gas-phase reaction Ti(CH3)Cl3 → Ti(CH3)Cl2 + Cl by r2SCAN-D4//PBE0-D3(BJ) (remark: not checked against measurements) -> reaction enthalpy at 298 K 437.3 kJ/mol
Si dangling bond (backed by two O and one Si) with B in place of the Si near the interface of SiO2 on Si(110), 1.4 Å into the amorphous SiO2 from interface 1 by HISS (remark: one site in one model; shallow levels aren't counted) -> stable charge across the gap of Si 0.00 e
H-transfer step from adsorbed CH$_2$C(C)CH$_2$ to the Ru(10$\bar{1}$1) surface, CH$_2$C(C)CH$_2$* → CH$_2$C(C)CH* + H* by harmonic transition-state theory on r2SCAN+rVV10//rev-vdW-DF2 (remark: the same calculation in rev-vdW-DF2 missed its lab check on barriers) -> log10 of the forward rate constant in s⁻¹ (200 °C) 8.4, log10 of the forward rate constant in s⁻¹ (300 °C) 9.2, log10 of the forward rate constant in s⁻¹ (400 °C) 9.8, log10 of the backward rate constant in s⁻¹ (300 °C, per site at unit coverages) 6.3
CH$_4$ on Rh(111) by optB88-vdW//rev-vdW-DF2 (remark: the same calculation in rev-vdW-DF2 missed its lab check) -> adsorption energy (negative if bound) -0.19 eV
MgO in Fm-3m, Na on Mg's site, charge -1, no free-carrier scattering, 1e20 defects/cm³ by HSE06 (partly with r2SCAN force constants) + T-matrix and Boltzmann transport (remark: the same calculation in r2SCAN missed its lab check on dopants that give free carriers; the defect's scattering is probably a little low) -> reduction of the lattice thermal conductivity at 300 K 6.9 %, added thermal resistivity at 300 K 1.3 m K/kW
L12 PtCu$_3$, averaged over orientations, single crystal with fully diffuse surfaces by RPBE + a Boltzmann size-effect model (remark: not checked against measurements; its bulk resistivity comes from a calculation that missed its lab check) -> square-wire resistivity at 295 K (5 nm wide) 22.3 μΩ cm, square-wire resistivity at 295 K (10 nm wide) 13.0 μΩ cm, square-wire resistivity at 295 K (20 nm wide) 8.27 μΩ cm, square-wire resistivity at 295 K (50 nm wide) 5.35 μΩ cm
barium monogermanide in Cmcm, r2SCAN structure, axes c < a < b by PBEsol + Boltzmann transport with a constant mean free path (remark: the same calculation in r2SCAN missed its lab check; the mean Hall coefficient's sign depends on the scattering that is assumed; so anisotropic that a polycrystal's value can lie far from the mean) -> apparent carrier density from the size of the mean Hall coefficient at 295 K 0.348 ×10²² cm⁻³, Hall mobility at 295 K per nm of mean free path 3.37 cm²/(V s)
sulfur diffusion along the Σ5 (310)[001] symmetric tilt grain boundary in fcc copper by GGA-PBEsol (remark: the same calculation in r2SCAN missed its lab check) -> activation energy including any defect formation (along [001]) 0.70 eV, activation energy including any defect formation (along [1-30]) 1.29 eV, activation energy in the easiest direction minus the bulk's -0.91 eV, activation energy in the easiest direction minus the bulk's, plus the segregation energy -1.84 eV
amorphous oxide with a metal composition of In:Ga:Zn = 4:1:1, O atom (neighbours Zn at 1.92 Å (which has 4 O), In at 2.16 Å (6 O), In at 2.17 Å (6 O), In at 2.24 Å (5 O)), defect-free, quenched sample 4 by HSE06 ΔSCF on r2SCAN geometries (remark: not checked against measurements; a learned potential made the glass) -> core-level O 1s binding-energy shift (relative to its element's mean in the defect-free film) 0.06 eV
platinum dialuminide (111) surface in Fm$\bar{3}$m, outer planes as cut: Al/Al/Pt/Al at depths of 0.0/1.7/2.6/3.4 Å by rev-vdW-DF2 (remark: not checked against measurements) -> surface energy (at mid-range chemical potentials) 2.1 J/m2, surface energy (Al-poor limit) 2.3 J/m2, surface energy (Al-rich limit) 1.9 J/m2
CH$_3$Br on Mo(111) by rev-vdW-DF2 (remark: this method missed its lab check) -> adsorption energy (negative if bound) -0.74 eV, formation energy (against CH4(g), HBr(g) and H2(g)) 0.02 eV
amorphous InGaZnO4, Ga atom (bonded to 4 O; 3.19 Å from the defect) at interstitial H (charge -1; as a hydroxyl; nearest metals Zn at 2.3 Å, Ga at 2.5 Å, Zn at 2.8 Å, Ga at 2.9 Å and Ga at 3.2 Å) by r²SCAN (remark: such values missed their lab check; a learned potential made the glass; it may ionize in a larger cell; metals trap two of the electrons, and in HSE06 such forms are almost never as stable as charge +1; includes a lasting rearrangement of the glass) -> quadrupole coupling C_Q of ⁷¹Ga -14.7 MHz, field-gradient asymmetry η 0.63